First-principles data

Calculations on a Ga atom (bonded to 4 O; 2.94 Å from the defect) at interstitial H (charge -1; as H on metal; nearest metals Zn at 1.6 Å, In at 2.0 Å, Ga at 2.9 Å, Ga at 3.1 Å and In at 3.3 Å) in low-density a-InGaZnO₄ model with ρ = 5.24 g·cm⁻³ with r2SCAN meta-GGA (remark: such values missed their lab check; a learned potential made the glass; usually not the lowest form at this charge) yield a ⁷¹Ga C_Q of -25.1 MHz and a quadrupolar asymmetry parameter ηQ of 0.81.